Calculated properties

Crystal & Space group & System & Functional & (V − V0)/V0 [%] \\
\hline
Cs2AgGaCl6 & P4/mmm & at 4 GPa & GGA-PBEsol & -9.389 \\
Mg2Zn5O7 & No. 160 & external pressure of 4 GPa & r²SCAN & -2.599 \\
ordered KSn0.5Ge0.5Cl3 & No. 123 & external pressure of 6 GPa & GGA-PBEsol & -14.68 \\
In5As2Sb3 & R3m & at 0.5 GPa & GGA-PBE & -1.197 \\
CuPd2AuSn2 & P-3m1 & at 5 GPa & r²SCAN & -3.502 \\
rhombohedral BiFeO3 & R3c & at 2 GPa & r²SCAN & -1.706 \\
Pt2Al3 & No. 164 & external pressure of 15 GPa & r²SCAN & -7.189 \\
ZrMoN2 & No. 164 & external pressure of 2.5 GPa & GGA-PBEsol & -0.824 \\
NbMoN2 & No. 156 & external pressure of 8 GPa & GGA-PBEsol & -3.210 \\
ZrRuBi & No. 189 & external pressure of 8 GPa & GGA-PBEsol & -4.457 \\
gallium antimonide & No. 123 & external pressure of 6 GPa & GGA-PBEsol & -8.638 \\
wurtzite gallium nitride & No. 186 & external pressure of 7.5 GPa & GGA-PBE & -3.944 \\